First-principles data

Crystal; Case; Theory; Remark; Result
clean (110)-oriented molybdenum surface; one impact of a neutral 50 eV Ar atom, normal incidence, impact parameters 0.87 Å to top-layer Mo and 0.84 Å to Mo at depth 2.1 Å, slab at 0 K, depth measured from the topmost host atom, positive inward; r2SCAN molecular dynamics; one trajectory, not a mean; "distance between the projectile and the closest atom at time 0.8 fs 4.21 angstrom; distance between the projectile and the closest atom at time 5 fs 3.58 angstrom; distance between the projectile and the closest atom at time 9.2 fs 2.95 angstrom; distance between the projectile and the closest atom at time 13.4 fs 2.34 angstrom; distance between the projectile and the closest atom at time 17.7 fs 1.76 angstrom; distance between the projectile and the closest atom at time 23 fs 1.45 angstrom"
hydroxylated α-Al2O3(0001), with 15.3 bridging OH per nm²; one impact of a neutral 25 eV Ar atom, incident along the normal, on a line that passes 1.44 Å from H 0.8 Å above the top and 0.95 Å from O at the top, slab at 0 K, depths below the host's highest atom, negative above it; r2SCAN molecular dynamics; one trajectory, not a mean; "distance between the projectile and the closest atom at time 37.4 fs 1.71 angstrom; distance between the projectile and the closest atom at time 52.4 fs 1.61 angstrom; distance between the projectile and the closest atom at time 128 fs 2.29 angstrom; distance between the projectile and the closest atom at time 168.7 fs 1.89 angstrom; distance between the projectile and the closest atom at time 197 fs 2.38 angstrom; distance between the projectile and the closest atom at time 224.6 fs 3.12 angstrom"
F- and NH-containing amorphous Si3N4 after atomic rearrangement; one impact of a neutral 25 eV Ne atom, incident at 0° to the surface normal, trajectory 1.77 Å from H (height 0.7 Å above the top) and 1.30 Å from a top-level N, 0 K slab, depth zero at the host's highest atom and increasing inward; r2SCAN molecular dynamics; "one trajectory, not a mean; a learned potential made the glass"; "distance between the projectile and the closest atom at time 0.8 fs 2.80 angstrom; distance between the projectile and the closest atom at time 5 fs 2.33 angstrom; distance between the projectile and the closest atom at time 9.3 fs 1.98 angstrom; distance between the projectile and the closest atom at time 13.7 fs 1.65 angstrom; distance between the projectile and the closest atom at time 18.6 fs 1.73 angstrom; distance between the projectile and the closest atom at time 23.5 fs 1.47 angstrom"